DFT results

r2SCAN+rVV10 predicts that an Al3≡N• dangling bond near the Al2O3/Al0.25Ga0.75N(0001) interface (1.1 Å into the Al0.25Ga0.75N from interface 2, the N face, (000-1), of Al0.25Ga0.75N against Al2O3, total charge 0, reaction: N• + H2 → N-H + H) (remark: one path at one site in one model; the H2 is bound to the site; the released atom ends up bonded, not free; a doubtful saddle; no saddle lies above both ends; not checked against measurements) has a backward barrier of 0.66 eV.